Computed values

CuGaS2(11-20) slab (space group P3m1), thickness t = 5.6 Å
functional: PBEsol
remark: doubtful
mean distance to the nearest neighbour: 2.224 Å
shortest distance between two atoms: 2.155 Å

CdCl2-type NiI2 (space group R-3m), sheet, 2 layers
functional: PBE+D3(BJ)
remark: not the ground state
cleavage energy: 0.29 J/m2

GaSc3O6 (space group R-3), neutral Sc-on-Ga antisite, 40-atom cell
functional: PBE
computed widest gap near the Fermi level: 4.128 eV
computed gap between filled and empty levels: 4.128 eV

SnGeSeTe (space group R3m)
functional: PET-MAD-S 1.6 (machine-learned potential)
volume: 28.5 Å³/atom

Al2InSb3(11-20) slab (space group P3m1), thickness t = 9.0 Å
functional: AM05
remark: doubtful: it includes the strain energy of another functional's geometry
surface energy: 0.49 J/m2

GeHfMg2O6 (space group R3), Ga_Hf, on 1 of 4 sublattice sites
functional: r²SCAN
net spin moment of the cell: 1 μB
largest spin moment on one atom: 0.102 μB

Ge2N4Si (space group Pm)
functional: r²SCAN+rVV10
computed widest gap near the Fermi level: 3.340 eV
computed gap between filled and empty levels: 3.340 eV

CoFe2, (010) thin film, thickness ≈ 8 Å, indexed as {110} in the underlying cubic cell, Al substituted for the outermost Fe
functional: PBEsol
net magnetic moment: 1.16 μB/atom